Calculated properties

Q: What does HSE give for RhKSe₂ in R3m?
A: The wavenumber of the lowest-lying optical phonon at the Brillouin zone centre (negative if imaginary) is 97.50 1/cm.

Q: What does GGA-PBEsol give for ordered Mg₀.₅Zn₀.₅O in P4̄m2 (+2% biaxial strain parallel to (001))?
A: The wavenumber of the lowest-lying optical phonon at the Brillouin zone centre (negative if imaginary) is 118.1 1/cm, the κl,avg (300 K) is 28.61 W/m-K, the phonon thermal conductivity κph in the plane normal to c at 300 K is 32.41 W/m-K, the c-axis κ_lat at 300 K is 21.02 W/m-K and the Tr(κL)/3 at 300 K with zero isotopic mass variance is 30.43 W/m-K.

Task: estimate the PBEsol+D3 result for GaLiSSe in I2₁2₁2₁ (-3% biaxial strain parallel to (010)).
Answer: wavenumber of the lowest-lying optical phonon at the Brillouin zone centre (negative if imaginary) 78.85 1/cm

Q: What does HSE give for Bi₂SrO₆ in P3̄1m (+1.5% biaxial strain parallel to (101̄0))?
A: The wavenumber of the lowest-lying optical phonon at the Brillouin zone centre (negative if imaginary) is 89.28 1/cm.

Task: estimate the r²SCAN result for Mg₄HgSTe₄ in R3m.
Answer: wavenumber of the lowest-lying optical phonon at the Brillouin zone centre (negative if imaginary) 20.02 1/cm

Q: What does r²SCAN give for PdRbCsF₄ in Pmmm?
A: The wavenumber of the lowest-lying optical phonon at the Brillouin zone centre (negative if imaginary) is 59.91 1/cm.

Task: estimate the PET-MAD-S 1.6 (machine-learned potential) result for Pd₂B in Pnnm (-1.2% biaxial strain parallel to (100)).
Answer: wavenumber of the lowest-lying optical phonon at the Brillouin zone centre (negative if imaginary) 99.02 1/cm

Q: What does PBEsol+D3(BJ)-ATM give for tetragonal IrV?
A: The wavenumber of the lowest-lying optical phonon at the Brillouin zone centre (negative if imaginary) is 190.1 1/cm.